Q: What does transition-state theory on r²SCAN+rVV10 give for the reaction NH3(g) → NH2* + H* (dissociative adsorption; NH2 goes to the Ge adatom and H to the Ge rest atom) at an adatom and the nearest rest atom (bare Ge and bare Ge) on clean Ge(111)-(2×2) adatom reconstruction (1.66 nm² supercell) (remark: this method missed its lab check on barriers)?
A: The log10 of the rate of crossing the barrier in s⁻¹ (from the gas at 1 Torr, per free site, 300 °C) is -0.4, the log10 of the rate of crossing the barrier in s⁻¹ (from the gas at 1 Torr, per free site, 400 °C) is 0.0, the log10 of the rate of crossing the barrier in s⁻¹ (from the gas at 1 Torr, per free site, 500 °C) is 0.3, the log10 of the rate constant of crossing the barrier in s⁻¹ (from the adsorbed state, 300 °C) is 5.9, the log10 of the rate constant of crossing the barrier in s⁻¹ (from the adsorbed state, 400 °C) is 6.8 and the log10 of the rate constant of crossing the barrier in s⁻¹ (from the adsorbed state, 500 °C) is 7.4.

Q: What does PBEsol on HSE06 geometries give for the fluorine-fluorine pair (F$_{O}$–F$_{O}$) in zircon-type ZrSiO$_{4}$ (+1 charge state, S = 1/2, symmetry close to C2) (remark: this charge is never the stable one)?
A: The net spin on all the F atoms is 0.07 electrons, the net spin on all the O atoms is 0.16 electrons, the net spin on all the Si atoms is 0.02 electrons and the net spin on all the Zr atoms is 0.75 electrons.

Task: estimate the r²SCAN+rVV10 with HSE06 band edges result for interstitial Au in 1T-HfS2 (P-3m1) (remark: a lower state may be missing; spin-orbit coupling matters here, and is left out; less sure for a partly filled d or f shell; a charge may not be stable).
Answer: transition level above valence band (+2/+1) 0.54 eV and transition level below conduction band (+2/+1) 1.32 eV

Q: What does optB88-vdW//rev-vdW-DF2 give for the AlHCl–Cl bond-breaking step AlHCl$_{2}$* → AlHCl* + Cl* on Al-terminated D023-ZrAl$_{3}$(110) (remark: this method puts whole depositions too far uphill)?
A: The reaction energy (each species adsorbed separately) is 0.14 eV.

Q: What does r²SCAN give for bromine hopping between interstitial positions in Ti$_{2}$N (P4$_{2}$/mnm) (remark: not checked against measurements; the small cell strains the saddle, raising its energy)?
A: The migration barrier for diffusion along [001] (without zero-point energy) is 0.08 eV and the migration barrier for diffusion along [001] (with zero-point energy) is 0.07 eV.

Task: estimate the PBEsol on HSE06 geometries result for the germanium-zirconium pair (Ge$_{Al}$–Zr$_{Al}$) in alpha-Al$_{2}$O$_{3}$ (R-3c) (charge +1, spin 1/2, about C3 symmetry, nucleus: Al with 6 O at 1.82 to 2.03 Å, 3.76 Å from the atom with the most spin, mean of 3 alike) (remark: this charge is never the stable one).
Answer: quadrupole coupling eQVzz/h of ²⁷Al 3.58 MHz and net spin on the atom (in its Voronoi cell) 0.003 electrons

Task: estimate the r²SCAN+rVV10 result for a C atom (in a molecule with no bond to the surface; bonded to H, 2 C and Hf; one of 8 alike) of intact adsorbed Hf(MeCp)2Me(OMe) on β-Si3N4(0001) with 6.0 NH2 and 6.0 NH per nm² (coverage 0.67 per nm²).
Answer: bond length C-H 1.08 Å, shortest bond length C-C 1.41 Å, longest bond length C-C 1.42 Å, bond length C-Hf 2.50 Å and height above the adsorbate-free surface's top heavy atom 4.0 Å

Task: estimate the G0W0@ωB97X-D3(BJ)//ωB97X-D3(BJ) result for gaseous Mg(NH2)(NEt2) (name: amido(diethylamido)magnesium) (remark: not checked against measurements).
Answer: binding energy of occupied level 8 (counted from the highest, with levels of like energy grouped) 13.2 eV, binding energy of occupied level 9 (counted from the highest, with levels of like energy grouped) 13.9 eV, binding energy of occupied level 10 (counted from the highest, with levels of like energy grouped) 14.5 eV, binding energy of occupied level 11 (counted from the highest, with levels of like energy grouped) 15.1 eV, binding energy of occupied level 12 (counted from the highest, with levels of like energy grouped) 15.2 eV and binding energy of occupied level 13 (counted from the highest, with levels of like energy grouped) 15.7 eV

Task: estimate the GGA-PBEsol result for the band of the antisymmetric stretch of H bonded to Mo and Si (mixed with the symmetric stretch of H bonded to Mo and Si; 2 modes per cell) at the reacting site after the step SiH4 → SiH3* + H* on Mo(110) (clean) (1.1 nm² surface cell) (remark: such values missed their lab check in r2SCAN+rVV10; the product may have lower forms).
Answer: harmonic wavenumber (intensity-weighted mean) 903 cm-1

Q: What does HSE give for Al on La's site next to Al on La's site in hexagonal La2O3 (P-3m1) (charge +1, spin 1/2, about C1 symmetry, nucleus: La with 7 O at 2.31 to 2.75 Å, 2.75 Å from the atom with the most spin)?
A: The net spin on the atom (in its Voronoi cell) is 0.009 electrons, the net s spin on the atom (in its PAW sphere) is 0.001 electrons, the net p spin on the atom (in its PAW sphere) is 0.008 electrons, the net d spin on the atom (in its PAW sphere) is -0.002 electrons and the net f spin on the atom (in its PAW sphere) is 0.002 electrons.

Q: What does r²SCAN give for cubic BN (F-43m) containing 1.3×10²¹ cm⁻³ substitutional S on N sites (1.56% site fraction) (periodic dopants in the neutral charge state, lattice vectors of the r2SCAN-relaxed undoped host) (remark: not checked against measurements)?
A: The mean linear lattice strain if the cell were freed is 0.438 %, the linear lattice strain per dopant density is 3.30 Å³ and the calculated change in the band gap from the dopants' lattice strain alone is -0.017 eV.

Task: estimate the ωB97X-D3(BJ) result for gaseous CoFCl(tmeda)⁻ (triplet, in loosely held pieces, anion of: chlorofluoro(tetramethylethylenediamine)cobalt).
Answer: zero-point energy 6.187 eV

Task: estimate the LAK on r²SCAN geometries result for a Ga atom (bonded to 5 O; to 4 O without the defect; 2.83 Å from the defect) at interstitial H (charge +1; as a hydroxyl; nearest metals Ga at 2.5 Å, Ga at 2.6 Å, In at 2.8 Å, Ga at 2.8 Å and Ga at 2.8 Å) in non-crystalline In-Ga oxide of metal composition In:Ga = 1:5 (remark: such values missed their lab check; a learned potential made the glass; includes a lasting rearrangement of the glass).
Answer: quadrupole coupling C_Q of ⁷¹Ga -14.0 MHz

Q: What does PBE0-D3(BJ)/SMD//B3LYP-D4 give for the aqueous cleavage of the Ge-Ge bond of Ge(OGeH3)3-GeH3 (a cluster model of germanium under its native oxide) by F⁻ (associative attack at 1 molar etchant, with 3 more water molecules included explicitly) (remark: this method missed its lab check)?
A: The Gibbs energy of the reactant complex relative to the separated reactants (25 °C) is 33.0 kJ/mol, the Gibbs energy of the first transition state relative to the separated reactants (Ge-F forms, 25 °C) is 50.0 kJ/mol, the Gibbs energy of the first intermediate relative to the separated reactants (adduct, 25 °C) is 43.6 kJ/mol, the Gibbs energy of the second intermediate relative to the separated reactants (with the bond broken and a new group on the center, 25 °C) is 131.1 kJ/mol, the Gibbs energy of the third intermediate relative to the separated reactants (with the bond broken and a new group on the center, 25 °C) is 121.1 kJ/mol and the Gibbs energy of the fourth transition state relative to the separated reactants (H transfer, 25 °C) is 125.6 kJ/mol.

Task: estimate the HSE result for a selenium substitutional on oxygen in wurtzite ZnO (P6$_{3}$mc) (energetically preferred configuration in each charge state) (remark: not checked against measurements).
Answer: relaxation volume (charge +2, Fermi level at the valence band top) 22.4 Å³, relaxation volume (charge +2, Fermi level at the conduction band bottom) 27.6 Å³, slope of the formation energy with tensile biaxial strain in the (001) plane (charge +2, Fermi level at the valence band top) -284 meV/%, slope of the formation energy with tensile strain under uniaxial stress along [100] (charge +2, Fermi level at the valence band top, minimum over orientations) -93 meV/% and slope of the formation energy with tensile strain under uniaxial stress along [100] (charge +2, Fermi level at the valence band top, maximum over orientations) -74 meV/%

Task: estimate the result of a collision-limit estimate on CCSD(T)//PBE0-D3(BJ) for the gas-phase reaction CoF3 → CoF2 + F (remark: not checked against measurements; a large T1 diagnostic; the program warned about an electronic state).
Answer: log10 of an upper bound on the high-pressure rate constant in s⁻¹ (200 °C) -16.6, log10 of an upper bound on the high-pressure rate constant in s⁻¹ (300 °C) -10.9 and log10 of an upper bound on the high-pressure rate constant in s⁻¹ (400 °C) -6.9